crystal & case & theory & remark & core-level Si 2p binding-energy shift (relative to the same atom without the defect) [eV] \\
\hline
Si(110) with an overlayer of SiO$_{2}$ & Si atom (bonded to 3 Si at 2.36 to 2.51 Å; 2.1 Å from the defect's centre; 4.4 Å into the Si from the interface) at a Si vacancy (charge 0; 4.8 Å into the Si from the interface) in a stack & r²SCAN ΔSCF on HSE06 geometries & atoms' shifts narrowly missed their lab check; one small model of the interface; the frozen core made Si's shifts 12% too large in test molecules & 0.14 \\